| Compound | Space group | Case | Theory | Remark | Result |
|---|---|---|---|---|---|
| FeIr5 | Cm | - | r²SCAN | - | lattice constant a 9.877 Å; lattice constant b 2.720 Å; lattice constant c 6.447 Å; density 20.14 g/cm³; mean distance to the nearest neighbour 2.665 Å; β of the conventional cell 104.5 ° |
| Ga4Al4P5As3 | Pmm2 | neutral interstitial As, supercell size: 32 atoms | HSE06 | doubtful: the cell, or its vacuum, may be too small for this result | theoretical gap between filled and empty levels 0.000 eV |
| ZrAg2In | P4mm | - | r²SCAN | - | density of states within about 0.4 eV of the Fermi level 0.560 states/eV per atom |
| Sr2Ca3IrPd | P-1 | - | GGA-PBEsol | - | volume 29.5 Å³/atom |
| TiV2 | Fd-3m | substitutional Nb on the Ti site, sublattice concentration 1/8 | SCAN | - | density of states within about 0.4 eV of the Fermi level 2.011 states/eV per atom |
| Cd4ZnS4Te | Cm | - | HISS | - | theoretical gap between filled and empty levels 0.860 eV |
| YGa2AlN4 | Pmm2 | neutral Ga vacancy, supercell size: 32 atoms | HSE06 | - | theoretical widest gap near the Fermi level 1.425 eV; theoretical gap between filled and empty levels 1.425 eV; net spin moment of the cell 3 μB; largest spin moment on one atom 0.684 μB |
| La3GeS2(100) surface | Immm | 8.5 Å thin film | MACE-MPA-0 (machine-learned potential) | - | surface energy 0.99 J/m2 |